Simulation summary

CSe2 in Pa-3 by HSE06+D3 -> ΔE relative to P42/mnm -9.27 meV per atom